Computed values

AM05 run on Ba2ZrTiO6 (Fm-3m), -0.5% uniaxial strain along [110] finished: electron effective mass = 0.57 m0
PBE run on LaYNb2O8 (C2), +1.12% shear strain between [001] and [010] (remark: doubtful) finished: electron effective mass = 1.48 m0